Calculated properties

With PET-OMat-S+D3(BJ) (machine-learned potential), we obtain for ordered YSc0.5Al0.5N2 (R3m) (R3m-ordered, unlike-pair fraction 30%) an energy relative to the R3m order with 20% unlike pairs of -3.177 meV/atom.